crystal, space group, system, functional, result
TaIrAl, P-62m, "Pt replacing Ir (next to 6 Al, 2 Ir and 3 Ta), substitution level 1/9", r2SCAN, electronic density of states near the Fermi level (within about 0.4 eV) 0.405 states/eV per atom
TaRhSi, Pnma, "(100) slab, 9.5-Å-thick slab", PBEsol, surface energy per unit area 3.30 J/m^2
Y₃IrAl₃SnGe, P3, "neutral Ge-on-Al antisite defect, calculated in a cell of 27 atoms", HSE06, electronic density of states near the Fermi level (within about 0.4 eV) 0.265 states/eV per atom
RbLiZnO2, C2/m, "(100) surface, 14.3 Å film", HISS, calculated Eg 3.36 eV